Calculated properties

| formula | system | method | remark | energy of segregation from the same kind of site in bulk CoSi₂ to the most stable site (negative if bound) [eV] |
|---|---|---|---|---|
| Al substituting for Co at the Σ9 (221)[1-10] symmetric tilt grain boundary in fluorite CoSi2 | 0.79 solute atoms per nm² | RPBE | not checked against measurements | -0.74 |